First-principles data

[r2SCAN+rVV10] alpha-cristobalite SiO2 (101) surface carrying 4.9 × 10¹⁴ single silanols/cm², band of the Si-O stretch of OH bonded to Si (mixed with the motion of the slab's own bonds; 2 modes per cell) at the reacting site after the step O-H* + SiH2I2 → O-SiH2I* + HI, 1.6 nm² per periodic cell (remark: such values missed their lab check in r2SCAN+rVV10; the product may have lower forms): harmonic vibrational frequency (intensity-weighted average) = 949 cm^-1, harmonic frequency ω of the deuterated analog (D for H) = 925 cm^-1